First-principles data

r2SCAN meta-GGA run on FeIrGa [P-62m, No. 189] (remark: metallic, and in good metals electrons carry most of the heat) finished: bulk/shear modulus ratio = 2.74, longitudinal elastic wave velocity (vl) = 4.74 km s⁻¹, sound velocity vT (shear mode) = 2.35 km s⁻¹, average acoustic velocity = 2.64 km s⁻¹, characteristic Debye temperature Θ = 326 K, theoretical minimum κL = 0.90 W/mK